Crystal & Space group & Case & Functional & E$_{vac}$ − E$_{F}$ [eV] \\
\hline
TaP & I41md & (100) surface, 5.0 Å film & PBEsol & 4.75 \\